DFT results

* Co2SiO4 [Fd-3m, no. 227], kelvin: 600: PBEsol+DMFT at 600 K magnetic ions' share of the states at the poorer edge of the gap by DMFT, taken as 0 if there is no gap or a wide band sets it 93 %, mean lasting moment of the Co atoms by DMFT 2.9 μB